| Formula | System | Method | Remark | ⁷¹Ga quadrupole coupling C_Q (eQV_zz/h) [MHz] | Quadrupolar asymmetry parameter η_Q |
|---|---|---|---|---|---|
| amorphous indium gallium oxide with an atomic In:Ga ratio of 1:5 | Ga atom (neighbours O at 1.87, 1.88, 1.89 and 2.05 Å; H at 1.74 Å; nearest metal In at 3.02 Å; 1.74 Å from the defect) at an O vacancy holding two H (charge 0; as two H on metals; the missing O was bonded to 1 In and 2 Ga; nearest metals Ga at 2.0 Å, In at 2.0 Å, Ga at 2.4 Å, Ga at 3.0 Å and Ga at 3.2 Å) | LAK on r²SCAN geometries | such values missed their lab check; a learned potential made the glass | 17.5 | 0.43 |
| amorphous In-Ga oxide (In:Ga = 1:2) | Ga atom (bonded to 4 O; 3.23 Å from the defect) at interstitial H (charge -1; as a hydroxyl; nearest metals Ga at 2.4 Å, Ga at 2.5 Å, Ga at 2.5 Å, In at 2.9 Å and Ga at 3.2 Å) | r2SCAN | such values missed their lab check; a learned potential made the glass; metals trap two of the electrons, and in HSE06 such forms are almost never as stable as charge +1 | -14.5 | 0.86 |